DFT results

[optB88-vdW//r2SCAN+rVV10] clean Mo(110), reaction Hf(NMe2)4 → Hf(NMe2)3* + NMe2* (Hf(NMe2)4 = tetrakis(dimethylamido)hafnium) at a full inhibitor layer of pyridine (bound by pyridine → C5H4N* + ½ H2; 4.6 per nm²), 1.54 nm² supercell (remark: not checked against measurements): ΔE, separated reactants → adsorbed products = 1.00 eV
[r2SCAN+rVV10] clean Ru(0001), reaction HfI4 → HfI3* + I* at a full inhibitor layer of acetylacetone (enol) (bound by Hacac → C5H7O2* + ½ H2; 2.5 per nm²), 1.57 nm² supercell (remark: not checked against measurements; other bonds change too; the inhibitors move aside, over an unknown barrier): ΔE, separated reactants → adsorbed products = -2.25 eV